{"formula": "ordered GaAs₀.₄Sb₀.₆", "sg": "I-4m2", "xc": "GAM", "calculated band gap Eg [eV]": 0.00}
{"formula": "HfSSe", "sg": "P6₃mc", "case": "uniaxially strained by +1.5% along [1-100], zero transverse strain", "xc": "DD-RSH-CAM", "calculated band gap Eg [eV]": 1.53}
{"formula": "Sc₃Hf₂N₄", "sg": "R-3m", "xc": "r2SCAN+D3(BJ)-ATM", "calculated band gap Eg [eV]": 0.00}
{"formula": "Y₄AlS₃", "sg": "I4/mmm", "xc": "r2SCAN meta-GGA", "calculated band gap Eg [eV]": 0.00}
{"formula": "ScIrFeB₂", "sg": "I-4m2", "xc": "HISS", "calculated band gap Eg [eV]": 0.00}
{"formula": "ordered MnGa₀.₅Al₀.₅", "sg": "P4/mmm", "xc": "HSE03", "calculated band gap Eg [eV]": 0.00}
{"formula": "HfCoGe", "sg": "Pnma", "case": "-2.4% biaxial strain in the (001) plane", "xc": "PBEsol+DMFT", "calculated band gap Eg [eV]": 0.00}
{"formula": "AgNi₃Cu₂", "sg": "P-3m1", "case": "keeping the CoNi₃Cu₂ lattice", "xc": "HSEsol", "calculated band gap Eg [eV]": 0.00}